Simulation summary

Cd₂MnZnTe₄ (space group Cm, no. 8); MACE-MPA-0 (machine-learned potential); lowest zone-centre optic mode frequency (negative when imaginary): 31.77 cm⁻¹
Ta₃VN₄O₄ (space group Cm, no. 8); PET-OMat-S (machine-learned potential); lowest zone-centre optic mode frequency (negative when imaginary): 12.03 cm⁻¹
ordered ZnS₀.₅Te₀.₅ (space group R3m, no. 160), -0.8% biaxial strain in the (0001) plane; Stillinger-Weber (force field); lowest zone-centre optic mode frequency (negative when imaginary): 84.73 cm⁻¹
ordered PbSe₀.₅Te₀.₅ (space group R3̄m, no. 166), at 0.5 GPa; PET-MAD-S 1.6 (machine-learned potential); lowest zone-centre optic mode frequency (negative when imaginary): 40.48 cm⁻¹
ordered InP₀.₄As₀.₆ (space group Imm2, no. 44); PET-MAD-S 1.6+D3(BJ) (machine-learned potential); lowest zone-centre optic mode frequency (negative when imaginary): 44.88 cm⁻¹
potassium dichloroargentate(I) (space group P3̄m1, no. 164); DFT-PBEsol; lowest zone-centre optic mode frequency (negative when imaginary): 67.44 cm⁻¹
In₃Ga₂AlSb₆ (space group C222, no. 21); DFT-r2SCAN; lowest zone-centre optic mode frequency (negative when imaginary): 47.15 cm⁻¹
ordered Ge₀.₃₇₅Si₀.₆₂₅ (space group Cmm2, no. 35), +1.6% uniaxial strain along [010], other dimensions held; Tersoff (force field); lowest zone-centre optic mode frequency (negative when imaginary): 172.7 cm⁻¹
Cd4Se3Te (space group P3m1), -1.5% uniaxial strain along [0001]; DFT-r2SCAN; lowest zone-centre optic mode frequency (negative when imaginary): 24.28 cm⁻¹
wurtzite zinc telluride (space group P6₃mc, no. 186), -1% uniaxial strain along [0001]; bond-order (force field); lowest zone-centre optic mode frequency (negative when imaginary): 60.21 cm⁻¹
ordered Zr₀.₅Ti₀.₅N (space group P4/mmm, no. 123); PET-OMAD-S (machine-learned potential); lowest zone-centre optic mode frequency (negative when imaginary): 225.4 cm⁻¹
YSc₂N₃ (space group I4/mmm, no. 139), +2.4% biaxial strain in the (001) plane, other dimensions held; rev-vdW-DF2; lowest zone-centre optic mode frequency (negative when imaginary): 94.15 cm⁻¹
HfSnS₄ (space group P3̄m1, no. 164), +2.4% biaxial strain in the (0001) plane; PBE+D3(BJ); lowest zone-centre optic mode frequency (negative when imaginary): 26.25 cm⁻¹; average high-frequency dielectric constant: 8.147
SnGe2Si2 (space group R3m); PET-OMAD-S (machine-learned potential); lowest zone-centre optic mode frequency (negative when imaginary): 31.36 cm⁻¹
TiNbMo₂ (space group P2/m, no. 10); DFT-PBEsol; lowest zone-centre optic mode frequency (negative when imaginary): 166.2 cm⁻¹
Cu₃SbS₄ (space group I4̄3m, no. 217); AM05; lowest zone-centre optic mode frequency (negative when imaginary): -117.6 cm⁻¹
CdInAlO₄ (space group R3m, no. 160), +1.5% biaxial strain in the (0001) plane; DFT-PBEsol; lowest zone-centre optic mode frequency (negative when imaginary): 69.94 cm⁻¹
Zr₂NCl (space group P6̄m2, no. 187); PET-OMat-S (machine-learned potential); lowest zone-centre optic mode frequency (negative when imaginary): 114.7 cm⁻¹
PtMg₂ (space group Fm3̄m, no. 225), on the lattice of PtIn2; PET-OMat-S (machine-learned potential); lowest zone-centre optic mode frequency (negative when imaginary): 153.8 cm⁻¹
zinc blende aluminum monophosphide, -1.2% biaxial strain in the (110) plane; PET-MAD-S 1.6 (machine-learned potential); lowest zone-centre optic mode frequency (negative when imaginary): 441.4 cm⁻¹
MoTe4Br, sheet, +2% uniaxial strain in its plane, at right angles to a shortest lattice vector; DFT-PBEsol; lowest zone-centre optic mode frequency (negative when imaginary): 20.95 cm⁻¹
TiSnO4 (space group Pnc2), -2.4% uniaxial strain along [010], other dimensions held; DFT-PBE; lowest zone-centre optic mode frequency (negative when imaginary): 147.7 cm⁻¹; average high-frequency dielectric constant: 5.536; long-wavelength index of refraction (isotropic average): 2.353
TaNb₆P₇ (space group P6̄m2, no. 187); PET-MAD-S 1.6 (machine-learned potential); lowest zone-centre optic mode frequency (negative when imaginary): 64.57 cm⁻¹
WC-type niobium(III) nitride, +1% uniaxial strain along [1-100]; PET-MAD-S 1.6 (machine-learned potential); lowest zone-centre optic mode frequency (negative when imaginary): 498.9 cm⁻¹
titanium monosilicide (space group Cmmm, no. 65), +2.25% biaxial strain in the (001) plane, other dimensions held; DFT-PBE; lowest zone-centre optic mode frequency (negative when imaginary): 108.1 cm⁻¹
NbSiC₂ (space group P6₃mc, no. 186), at 5 GPa; DFT-PBEsol; lowest zone-centre optic mode frequency (negative when imaginary): 82.36 cm⁻¹
CsVBr₃ (space group P6₃/mmc, no. 194), +1.5% biaxial strain in the (10-10) plane; DFT-r2SCAN (remark: not the ground state); lowest zone-centre optic mode frequency (negative when imaginary): 27.83 cm⁻¹
ordered In₀.₇₅Ga₀.₂₅Sb (space group Cm, no. 8); PET-OMat-S (machine-learned potential); lowest zone-centre optic mode frequency (negative when imaginary): 24.96 cm⁻¹
Ga₂AlP₃ (space group Imm2, no. 44), +6.75% shear strain between [001] and [100]; DFT-PBE; lowest zone-centre optic mode frequency (negative when imaginary): 100.3 cm⁻¹; average high-frequency dielectric constant: 9.836
WMoS2Se2 (space group P-6m2), -3% biaxial strain in the (0001) plane; PBE+D3(BJ); lowest zone-centre optic mode frequency (negative when imaginary): 35.18 cm⁻¹
Ca₂TaSnO₆ (space group P4/mmm, no. 123); MACE-MPA-0 (machine-learned potential); lowest zone-centre optic mode frequency (negative when imaginary): -146.1 cm⁻¹
TiWCN (space group R3m, no. 160); PET-MAD-S 1.6 (machine-learned potential); lowest zone-centre optic mode frequency (negative when imaginary): 166.6 cm⁻¹